{"compound": "Cu₂MgAlS₄", "space_group": "I4̄2m", "method": "r²SCAN", "D(EF) [per eV per atom]": 0.47}
{"compound": "BaSrAuGeSi₂", "space_group": "Fmmm", "method": "r²SCAN", "D(EF) [per eV per atom]": 0.17}
{"compound": "PdAuIn₄", "space_group": "P4/mmm", "method": "r²SCAN", "D(EF) [per eV per atom]": 0.30}
{"compound": "Hf₃Mn₈Ga", "space_group": "P3m1", "method": "r²SCAN", "D(EF) [per eV per atom]": 0.62}